transition-state theory on rev-vdW-DF2//r²SCAN+rVV10 run on amorphous SiO2 with 4.1 OH per nm², reaction [C4H12NSi]* + Mo(cht)(CO)3 → [C4H12NSi]Mo(cht)(CO)2* + CO (Mo(cht)(CO)3 = tricarbonyl(cycloheptatriene)molybdenum) at a full inhibitor layer of bis(dimethylamino)dimethylsilane (bound by SiMe2(NMe2)2 + H* → SiC4H12N* + C2H7N; 2.1 per nm²), 1.45 nm² cell, gas at 10 Pa (remark: not checked against measurements; from a constrained structure, not a true saddle; one patch of a glass that a learned potential made; the reference layer relaxed to a lower form; the slab has a lower form; with estimated vibrations) finished: Arrhenius activation energy of the reaction from the adsorbed state (250 °C) = 1.54 eV, log10 of the rate constant of the reaction from the adsorbed state in s⁻¹ (250 °C) = -2.3, log10 of the reverse rate constant in s⁻¹ (250 °C) = 10.1, log10 of the reaction probability per collision (250 °C) = -13.8
r²SCAN on r²SCAN+rVV10 geometries run on pristine am-InGaZnO₄ surface, O atom (in HO2; bonded to H and O, and to Zn of the surface) of reacted H2O2 (split into HO2 (on Zn) and H (on O)), coverage 0.86 × 10¹⁴ cm⁻² (remark: one small patch, and a learned potential made the glass; other products may be lower) finished: Bader charge of O (ground state) = -0.76 e